m-HfO2, complex of Hf-site In and O-site S by HSE06 hybrid DFT (remark: a level of In_Hf–S_O may be missing) -> metastable (4+/3+) transition level above the valence band 0.53 eV, metastable (4+/3+) transition level below the conduction band 5.15 eV, metastable (3+/2+) triple donor level above the valence band 2.40 eV, metastable (3+/2+) triple donor level below the conduction band 3.29 eV, metastable (2+/1+) double donor level above the valence band 1.26 eV, metastable (2+/1+) double donor level below the conduction band 4.43 eV